DFT results

Within ωB97M-V//ωB97X-D3(BJ), gaseous IrCp (remark: the singlet is spin-contaminated, so the true gap may be twice this; strong spin-orbit coupling is left out) is found to have an E_S − E_T of 25.5 kJ mol⁻¹.

Within HSE06 on r2SCAN geometries, an O atom (bonded to 3 Ga; 3.42 Å from the defect) at an O vacancy holding one H (charge -1; as H on metal; the missing O was bonded to 3 Ga; nearest metals Ga at 1.1 Å, Ga at 1.6 Å, Ga at 2.5 Å, Ga at 3.1 Å and Ga at 3.4 Å) in amorphous Ga2O3 (remark: such values missed their lab check; a learned potential made the glass; metals trap two of the electrons, and in HSE06 such forms are almost never as stable as charge +1) is found to have a C_Q(¹⁷O) of 6.14 MHz.

a 2-atom Mn cluster on monolayer MoS2 (lowest form found, unreacted with the surface) was studied in rev-vdW-DF2 (remark: the same calculation in r2SCAN+rVV10 missed its lab check; rests on an intact structure that is metastable against reacting with the surface), where its average adatom–adatom binding energy per atom of the cluster, isolated-adatom reference (positive = attractive) equals 0.53 eV, its reaction energy for cluster(N) → cluster(N−1) + isolated adatom, all adsorbed equals 1.06 eV and its mean adsorption energy per atom relative to free atoms (positive = exothermic) equals 1.51 eV.

polar Pca2₁ HfO2 containing In on 6.25% of cation sites together with compensating O-site vacancies on 1.56% of O sites (stress-free boundary conditions, one quasirandom Hf30In2O63 simulation cell, whole-cell polarization switching that swaps polar and spacer layers) was studied in HSE06 on r2SCAN+rVV10 geometries (remark: not checked against measurements; may be too low, as this method's own top may lie elsewhere; another path to the same state is lower), where its ferroelectric switching barrier equals 50.7 meV per formula unit.

An O atom (bonded to 2 Ga and 1 Zn at 1.85 to 2.04 Å) in amorphous InGaZnO4 of low density (4.75 g/cm³) (defect-free, quenched sample 1) was studied in HSE06 on r2SCAN geometries (remark: such values missed their lab check; a learned potential made the glass), where its C_Q(¹⁷O) equals 4.43 MHz.

the gas-phase reaction TiEt(NMe2)3 → TiH(NMe2)3 + C2H4 was studied in r2SCAN-D4//PBE0-D3(BJ) (remark: not checked against measurements), where its ΔH_298K for the reaction equals 125.7 kJ mol⁻¹.

the gas-phase reaction Y(OiPr)3 → Y(OH)(OiPr)2 + propene was studied in transition-state theory on ωB97M(2)//PBE0-D3(BJ) (remark: not checked against measurements), where its log10 of the high-pressure-limit rate constant in s⁻¹ at 200 °C equals -18.1, its log10 of the high-pressure-limit rate constant in s⁻¹ at 300 °C equals -12.6 and its log10 of the high-pressure-limit rate constant in s⁻¹ at 400 °C equals -8.8.

the vapor-phase conversion of RuCl2(CO)2 into RuHCl3(CO)2 via HCl oxidative addition was studied in r2SCAN-D4//ωB97X-D3(BJ) (remark: the same calculation in ωB97M-V missed its lab check on transition metals' reaction enthalpies), where its 298 K reaction enthalpy equals 52.9 kJ mol⁻¹.

Within DFT (r2SCAN), Cu on Ge's site in diamond-cubic Ge (Fd-3m) (net spin 1 μB at charge -2 and 0 μB at charge -3) (remark: one charge would lose its carrier to a band; the carrier changes its orbital on the way; from an extrapolated curve; such barriers missed their lab check, and real ones can be far lower) is found to have a classical thermal barrier for electron capture from the 1D configuration-coordinate model, starting charge state -2 of 0.04 eV and a classical activation energy for hole capture at charge -3, from the CC diagram of 1.69 eV.

The reaction Al* + 3 F* + 3 Ga(NMe2)3(g) → Al vacancy + Al(NMe2)3(g) + 3 GaF(NMe2)2(g) at a top Al atom (originally bonded to 3 O and 3 F) on fluorinated α-phase Al2O3(0001) with 15.3 F per square nanometre (A = 1.37 nm² per surface cell) was studied in rev-vdW-DF2//r2SCAN+rVV10 (remark: r2SCAN+rVV10 missed its lab check on which materials etch; the last uptake includes an O atom's return to its site), where its ΔE_overall per atom removed equals 4.95 eV.

Within DFT (r2SCAN), interstitial H at the coincidence interface of C54 TiSi2(001) with Ta-terminated WC-type TaN(0001) (one solute atom per 1.38 nm², matched at 7:19 surface cells, rotated by 4.2°, TaN strained by -1.2% and -1.8%, with a the shortest axis and c the longest) (remark: this method missed its lab check; an idealized interface, with no sites tried inside the TaN; the host has moments that may be an artifact; the conductor would break within itself first) is found to have a Rice-Wang ΔW_sep per solute, solute retained on the cleaved TaN surface (< 0 embrittling) of -1.31 eV and a change in ideal work of separation per unit area on solute segregation, solute remaining on the TaN surface of -0.15 J m⁻².

Within LDA on r2SCAN geometries, slip by 1/3[2-1-10] on (01-10) in vanadium aluminium carbide (P63/mmc) (interlayer distance across the slip plane: 0.83 Å) (remark: not checked against measurements) is found to have an unstable stacking energy, atoms relaxed laterally as well as along the fault normal of 2902 mJ/m².

Within DFT (r2SCAN), the Σ61 (650)[001] symmetric tilt grain boundary in fcc Cu (remark: a lower structure may exist; may depend on the cell's size) is found to have a minimum Cu-Cu distance of 2.30 Å.

The reaction O-H* + HfI4 → O-HfI3* + HI on hydroxylated m-ZrO2(-111), bridging OH coverage 4.5 nm⁻² (1.33 nm² slab cell, gas phase at 10 Pa) was studied in transition-state theory on HSE06-D3(BJ)//r2SCAN+rVV10 (remark: r2SCAN+rVV10 missed its lab check on sticking probabilities; a lower path may exist; other bonds change too), where its log10(k_rev/s⁻¹) at 250 °C equals 11.7 and its lg of the reactive collision probability at the surface at 250 °C equals 0.0.

conversion of surface-bound cyclo[C(CH(CH3)2)CHCHC(CH3)(O)CHCH] to cyclo[C(CH(CH3)2)CHCC(CH3)(O)CHCH] by O adatoms, with OH* as co-product, on Ru(10-15) was studied in harmonic transition-state theory on optB88-vdW//rev-vdW-DF2 (remark: the same calculation in rev-vdW-DF2 missed its lab check on barriers; a much lower path may exist), where its 200 °C forward rate constant per site at unit coverages, log10(k/s⁻¹) equals -5.6, its 300 °C forward rate constant per site at unit coverages, log10(k/s⁻¹) equals -2.4, its 400 °C forward rate constant per site at unit coverages, log10(k/s⁻¹) equals -0.2 and its log10 k_b (s⁻¹ per site, unit coverages) at 300 °C equals 0.6.

the isolated neutral C–W diatomic system (zero of energy at infinitely separated atoms, lowest electronic state obtained) was studied in scalar-relativistic r2SCAN (remark: not checked against measurements; lacks spin-orbit coupling, which matters here), where its interatomic potential at 0.8 Å equals 122.9 eV, its interatomic potential at 0.9 Å equals 69.87 eV, its interatomic potential at 1 Å equals 39.12 eV, its interatomic potential at 1.1 Å equals 20.71 eV, its interatomic potential at 1.2 Å equals 9.462 eV and its interatomic potential at 1.3 Å equals 2.560 eV.

Within optB88-vdW//rev-vdW-DF2, the reaction Cu(P(CH3)3)(Cp)* → Cu(cyclo[CCHCHCHCH])(P(CH3)3)* + H* on Al-terminated θ-CuAl2(001) (remark: this method puts whole depositions too far uphill) is found to have an energy change of the surface reaction, each species adsorbed on its own of -0.16 eV.

vapor-phase NH3 addition to RuO4 producing RuO2(NH2O)(OH) was studied in PBE0-D3(BJ)//ωB97X-D3(BJ) (remark: not checked against measurements; part of the path wasn't followed, so the barrier may be higher), where its H(TS) − H(separated reactants) at 298 K on the singlet (S = 0) surface equals 73.8 kJ mol⁻¹.

Within rev-vdW-DF2, scission of surface-bound SiH2OH into surface-bound SiH2 and OH on Mo(111) (remark: this method missed its lab check) is found to have an E_a from the adsorbed reactant of 0.60 eV.

An In atom (bonded to 6 O; 3.43 Å from the defect) at interstitial H (charge -1; as H on metal; nearest metals In at 1.8 Å, In at 1.9 Å, Ga at 2.7 Å, Ga at 3.2 Å and In at 3.4 Å) in amorphous multicomponent oxide with In, Ga and Zn cations in a mole ratio of 2:2:1 was studied in HSE06 on r2SCAN geometries (remark: such values missed their lab check, which had only other elements; a learned potential made the glass; usually not the lowest form at this charge), where its ¹¹⁵In NQCC (C_Q) equals -58 MHz.

Within r2SCAN-D4//ωB97X-D3(BJ), electron-impact ion-pair formation of Pt⁺ and H⁻ from gas-phase PtH (remark: not checked against measurements) is found to have a thermochemical reaction threshold ΔE(0 K) of 12.04 eV.

Within r2SCAN+rVV10, the reaction Si-O + H2O → Si-OH + H-O of one molecule with one Si-O bond in a-Si2N2O (lowest obtained in a survey of bonds of the same type) (remark: barely checked against measurements; a learned potential made the glass; probably about 0.2 eV too low, to judge by coupled cluster on molecules; the attacked bond doesn't fully break) is found to have a transition-state energy relative to the gas-phase molecule and pristine glass of -0.14 eV.

Ga–As bond cleavage in Ga(OH)2(H2O)-AsH2 (a cluster model of GaAs) by H3PO4 in aqueous solution (1 further explicit water, etchant at 1 mol/L, a path on which the metal first binds the new group) was studied in LC-ωPBE-D3(BJ)/SMD//B3LYP-D4 (remark: this method missed its lab check; the metal has fewer neighbors than in many solids, so may react far more easily than its film; the metal may hold too few waters; ωB97M-V's barriers on metals are below measured ones), where its Gibbs free energy barrier at 25 °C (largest rise from the reactants or any preceding minimum) equals 49.1 kJ mol⁻¹ and its lg(k/s⁻¹) per bond from Eyring theory at 25 °C and c(etchant) = 1 mol/L equals 4.2.

Within r2SCAN-D4//ωB97X-D3(BJ), gas-phase dissociative attachment (e + RhBr(CO)3 → CO + RhBr(CO)2⁻) (remark: not checked against measurements) is found to have a thermochemical reaction threshold ΔE(0 K) of -0.95 eV.

Within ωB97M-V/SMD//B3LYP-D4 with no outer waters, the aqueous [Au(OH)2]⁻ ion (S = 0 state in a linear coordination environment) is found to have an IAO charge on Au of 0.43 e, a mean IAO partial charge on the OH ligands of -0.71 e and a net atomic charge of the most positive H from IAO population analysis of 0.376 e.

Within DFT (r2SCAN), an extra H atom in amorphous MoN (in one cell, at the most stable site, with nearby atoms N 1.03, N 2.16, Mo 2.34 Å away) (remark: a learned potential made the glass) is found to have a H Bader charge of 0.38 e, an approximate V̄_H per atom of -0.1 Å^3 and a largest displacement magnitude among host atoms (on N) of 0.44 Å.

Within transition-state theory on r2SCAN+rVV10, the reaction O-H* + SiH2I2 → O-SiH2I* + HI at a full inhibitor layer of (dimethylamino)trimethylsilane (bound by SiMe3(NMe2) + H* → SiC3H9* + C2H7N; 0.7 per nm²) on methyl-terminated amorphous SiO2 with residual OH (2.8 Si-CH3 and 1.4 OH per nm²), a model of SiOCH (1.45 nm² slab cell, gas phase at 10 Pa) (remark: not checked against measurements; one patch of a glass that a learned potential made; the slab may have a lower form; with estimated vibrations) is found to have an Arrhenius activation energy of the surface reaction starting from the adsorbed state at 400 °C of 1.29 eV, a log10(A / s⁻¹) for the reaction from the adsorbed state at 400 °C of 12.1, a log10(k/s⁻¹) from the adsorbed state at 400 °C of 2.4, a log10(k_rev/s⁻¹) at 400 °C of 4.1 and a lg of the reactive collision probability at the surface at 400 °C of -11.8.

wurtzite Al0.75Sc0.25N with substitutional Mg (2.08% of cations) and substitutional O (2.08% of anions) (zero external stress, single Al35Sc12MgN47O SQS cell, concerted ferroelectric switching via layered hexagonal geometry) was studied in HSE06 on r2SCAN+rVV10 geometries (remark: not checked against measurements), where its ferroelectric switching barrier equals 118.7 meV per formula unit.

Within LAK on r2SCAN geometries, InAs (F-43m) at a substitutional Ge doping level of 5.6×10²⁰ cm⁻³ (As-site dopant fraction x = 3.12%) (neutral dopants in a periodic supercell, lattice constants fixed at the undoped r2SCAN+rVV10 values, without SOC) (remark: not checked against measurements) is found to have a cell volume times rms matrix element of the dopant potential between valence states separated by 0.52 Å⁻¹ and lying 0.24 eV from the band edge of 96 eV Å³.

the gas-phase ion-pair formation e⁻ + Zn(CH2SiMe3)Cl → Zn(CH2SiMe3)⁺ + Cl⁻ + e⁻ was studied in B2GP-PLYP-D3(BJ)//ωB97X-D3(BJ) (remark: not checked against measurements), where its thermochemical reaction threshold ΔE(0 K) equals 7.98 eV.

Within DFT (r2SCAN), an In atom (bonded to 6 O; to 5 O without the defect; 2.73 Å from the defect) at interstitial H (charge +1; as a hydroxyl; nearest metals Zn at 2.4 Å, In at 2.7 Å, Ga at 2.8 Å, In at 2.8 Å and Zn at 3.0 Å) in amorphous In-Ga-Zn oxide (In:Ga:Zn = 5:1:3) (remark: not checked against measurements; a learned potential made the glass; without the cell's charged background, about 0.2 eV higher per unit of positive charge; with the core hole its sign may differ) is found to have an initial-state In 1s core-level binding energy shift relative to the In average in the defect-free film of 0.46 eV and an In 1s binding energy shift without final-state effects, relative to the same atom in the absence of the defect of -0.04 eV.

Within optB88-vdW//rev-vdW-DF2, BHF on Pt(111) (remark: the same calculation in rev-vdW-DF2 missed its lab check) is found to have a formation energy relative to BH3(g), HF(g) and H2(g) of -2.60 eV.